Simulation summary

[GGA-PBEsol] In3Ir2TiZr2 (space group Amm2), Ta_Zr center, 1 of 6 replaced (remark: doubtful): ΔE_sub = 1.22 eV
[PET-OMAD-S (machine-learned potential)] Ge3TaTi4 (space group C2/c), Al_Ge center (next to 2 Ge and 8 Ti), 1 of 12 replaced: ΔE_sub = 0.98 eV
[HSE06] BiMg3Rh3 (space group R-3m), Au_Bi center, 1 of 4 replaced: ΔE_sub = -0.17 eV
[GGA-PBEsol] Bi2ClEuO4 (space group P4/mmm), Br_Cl center, 1 of 4 replaced: ΔE_sub = 0.23 eV
[HSE06] tetragonal FeSi2, Sb_Si center, 1 of 36 replaced: ΔE_sub = 2.84 eV
[r²SCAN] Fe2MnNiPt2 (space group P2/m), Al_Pt center, 1 of 16 replaced: ΔE_sub = 0.30 eV
[r²SCAN+SOC] MAX-phase CGaNb2, Mg_Nb center, 1 of 16 replaced: ΔE_sub = 1.43 eV
[r²SCAN+rVV10] FeLa2O6Sn (space group R-3), Y_La center, 1 of 6 replaced (remark: not the ground state; doubtful: it includes the strain energy of another functional's geometry): ΔE_sub = 0.29 eV
[PET-MAD-S 1.6 (machine-learned potential)] Cu8In3Mg (space group P3m1), Si_In center (next to 12 Cu, 3 In and 1 Mg), 1 of 9 replaced: ΔE_sub = 0.99 eV
[rVV10] GeI2 (space group P6_3mc), Pb_Ge center, 1 of 8 replaced: ΔE_sub = -0.69 eV
[MACE-MPA-0 (machine-learned potential)] Ag3NO3Se (space group R3c), Ge substituting for Se, 1 in 4: ΔE_sub = -2.02 eV
[r²SCAN+SOC] Ca2In8Sn (space group Cmmm), Sc substituting for Ca, 1 in 6 (remark: doubtful: it includes the strain energy of another functional's geometry): ΔE_sub = 0.19 eV
[BEEF-vdW] D022 Al3V, Pb_Al center (site 1 of 2), 1 of 27 replaced: ΔE_sub = 2.74 eV
[r²SCAN] Li3Nb4O12Sr (space group Im-3), P_O center, 1 of 24 replaced: ΔE_sub = 6.31 eV
[r²SCAN+SOC] Zr5AlSb3 (space group P63/mcm), Sn substituting for Al, 1 in 4 (remark: doubtful: it includes the strain energy of another functional's geometry): ΔE_sub = 0.27 eV
[BEEF-vdW] Ga5Zn3 (space group R-3m), Ag_Zn center, 1 of 12 replaced (remark: doubtful: it includes the strain energy of another functional's geometry): ΔE_sub = -0.09 eV
[rVV10] HfS3 (space group P2_1/m), Au_S center (site 1 of 3), 1 of 24 replaced: ΔE_sub = 1.32 eV
[r²SCAN] AuHf3Sb2Zr3 (space group P31m), Bi_Sb center, 1 of 6 replaced: ΔE_sub = 1.02 eV
[LDA] ordered Cd0.5Zn0.5S0.125Se0.875 (space group Pm), Hg_Cd center (site 4 of 4), 1 of 8 replaced (remark: doubtful: it includes the strain energy of another functional's geometry): ΔE_sub = 0.70 eV
[WC] YScO3 (space group R3), Ti substituting for Sc (site 2 of 2), 1 in 8 (remark: doubtful: it includes the strain energy of another functional's geometry): ΔE_sub = 2.19 eV
[HSE06] Hf2S (space group P6_3/mmc), Sr_Hf center, 1 of 16 replaced (remark: doubtful: it includes the strain energy of another functional's geometry): ΔE_sub = 2.05 eV
[GGA-PBEsol] CdHgS3Zn (space group Pmm2), In_Zn center (site 2 of 2), 1 of 4 replaced: ΔE_sub = 0.99 eV
[r²SCAN] Hf3Ni4Si4 (space group Immm), Zr_Hf center (6-fold site), 1 of 9 replaced: ΔE_sub = -0.33 eV
[rev-vdW-DF2] AgAuF5 (space group C2/c), Zn_Ag center, 1 of 4 replaced: ΔE_sub = -3.22 eV